DFT results

| formula | space group | functional | result |
|---|---|---|---|
| K2Ru(SO4)2·6H2O | P2_1/c, No. 14 | r²SCAN shifted to the HSE06 gap | refractive index at 589 nm nearly parallel to a* 1.54; refractive index n_b at 589 nm 1.55; n at 589 nm along the indicatrix axis 7° from the crystallographic c axis 1.56 |
| RbLiUTe3 | Cmcm | r²SCAN+rVV10 shifted to the HSE06 gap | RI at 589 nm (along a) 3.34; refractive index n_b at 589 nm 2.55; refractive index along the c axis at 589 nm 3.85 |
| TiO(SeO4) | C2/c, No. 15 | r²SCAN shifted to the HSE06 gap | principal refractive index at 589 nm (28° from a) 1.92; refractive index n_b at 589 nm 2.03; n at 589 nm along the indicatrix axis 29° from the crystallographic c axis 2.14 |
| Sn2OF2 | P4_2/nmc, No. 137 | r²SCAN shifted to the HSE06 gap | ordinary refractive index at 589 nm 2.27; refractive index along the c axis at 589 nm 2.28 |
| GeTaF7 | P2_1, No. 4 | r²SCAN+rVV10 shifted to the HSE06 gap | refractive index along the c axis at 589 nm 1.69; refractive index n_b at 589 nm 1.70; RI (589 nm, ⊥ bc plane) 1.71 |
| Hg3GeS2F6 | C2/m | r²SCAN shifted to the HSE06 gap | n at 589 nm along the indicatrix axis 28° from the crystallographic c axis 1.89; refractive index n_b at 589 nm 2.05; principal refractive index at 589 nm (43° from a) 2.17 |
| RbAcCoO4 | P2_1/m, No. 11 | r²SCAN+U shifted to the HSE06 gap | refractive index (589 nm, nearly ⊥ ab plane) 1.91; refractive index n_b at 589 nm 1.92; principal refractive index at 589 nm (5° from a) 2.06 |
| Ag2RuCl6 | P-1, No. 2 | r²SCAN+rVV10 shifted to the HSE06 gap | principal refractive index at 589 nm (52° from a) 2.33; refractive index n for 589 nm light polarised nearly perpendicular to (010) 2.63; n at 589 nm along the indicatrix axis 26° from the crystallographic c axis 3.91 |
| Tl5BiSe4 | C2/m, No. 12 | r²SCAN shifted to the HSE06 gap + SOC | principal refractive index at 589 nm (18° from a) 4.18; n at 589 nm along the indicatrix axis 43° from the crystallographic c axis 4.51; refractive index n_b at 589 nm 4.61 |
| K2GaAlTe4 | I-4, No. 82 | r²SCAN+rVV10 shifted to the HSE06 gap | ordinary refractive index at 589 nm 2.76; refractive index along the c axis at 589 nm 2.59 |
| Na3Np2PuS6 | C2/m, No. 12 | r²SCAN shifted to the HSE06 gap | refractive index n_b at 589 nm 1.35; n at 589 nm along the indicatrix axis 40° from the crystallographic c axis 2.32; principal refractive index at 589 nm (21° from a) 2.81 |
| Li2Tl3Br5 | Immm, No. 71 | r²SCAN shifted to the HSE06 gap + SOC | RI at 589 nm (along a) 2.31; refractive index n_b at 589 nm 2.34; refractive index along the c axis at 589 nm 2.26 |
| SrCa2N2 | P-3m1 | r²SCAN shifted to the HSE06 gap | ordinary refractive index at 589 nm 2.39; refractive index along the c axis at 589 nm 2.46 |
| CsYTe4 | P4/nbm | r²SCAN+rVV10 shifted to the HSE06 gap | ordinary refractive index at 589 nm 4.51; refractive index along the c axis at 589 nm 2.66 |
| NaBa2Al2H11 | I4/mmm, No. 139 | r²SCAN shifted to the HSE06 gap | ordinary refractive index at 589 nm 1.93; refractive index along the c axis at 589 nm 1.88 |
| C16H17ClN4OS | P-1, No. 2 | r²SCAN+rVV10 shifted to the HSE06 gap | principal refractive index at 589 nm (37° from a) 1.71; n at 589 nm along the indicatrix axis 21° from the crystallographic c axis 1.74; n(589 nm) at 31° from the b axis 1.91 |
| Ca4BiSbO | I4mm, No. 107 | r²SCAN+rVV10 shifted to the HSE06 gap | ordinary refractive index at 589 nm 3.45; refractive index along the c axis at 589 nm 3.24 |
| Er2Ti2O5S2 | I4/mmm, No. 139 | r²SCAN shifted to the HSE06 gap | ordinary refractive index at 589 nm 2.49; refractive index along the c axis at 589 nm 2.56 |
| HfTiCo2Sb2 | Pm, No. 6 | r²SCAN shifted to the HSE06 gap | refractive index (589 nm, nearly ⊥ ab plane) 6.23; principal refractive index at 589 nm (5° from a) 6.35; refractive index n_b at 589 nm 6.35 |
| RbCo2SbCl8 | R-3, No. 148 | r²SCAN+U+rVV10 shifted to the HSE06 gap | ordinary refractive index at 589 nm 1.99; refractive index along the c axis at 589 nm 2.01 |
| Bi4TeS5 | C2/m, No. 12 | r²SCAN+rVV10 shifted to the HSE06 gap | refractive index n_b at 589 nm 3.70; n at 589 nm along the indicatrix axis 6° from the crystallographic c axis 3.74; refractive index at 589 nm nearly parallel to a* 4.20 |
| Mn9Te8 | P1, No. 1 | r²SCAN+rVV10 shifted to the HSE06 gap | principal refractive index at 589 nm (41° from a) 3.40; n at 589 nm along the indicatrix axis 4° from the crystallographic c axis 3.56; n(589 nm) at 38° from the b axis 3.64 |
| PbGd2I2 | P-3m1, No. 164 | r²SCAN+rVV10 shifted to the HSE06 gap | ordinary refractive index at 589 nm 1.64; refractive index along the c axis at 589 nm 3.12 |
| MgMoF5 | P2_1/c, No. 14 | r²SCAN+U shifted to the HSE06 gap | refractive index at 589 nm nearly parallel to a* 1.53; n at 589 nm along the indicatrix axis 5° from the crystallographic c axis 1.54; refractive index n_b at 589 nm 1.55 |